Calculated properties

Compound  Case  Theory  Remark  Fermi-contact hyperfine coupling a for silicon-29 [MHz]  b(²⁹Si) (A∥ = a + 2b) [MHz]
Si  nearest-neighbor Zn_Si–Ge_Si pair, charge 0, spin 1, about Cs symmetry, nucleus: Si with 4 Si at 2.36 to 2.37 Å, 7.73 Å from the atom with the most spin, mean of 2 alike  HSE06  the ground state is unsure; the isotropic part lacks core polarization  -6.02  -2.40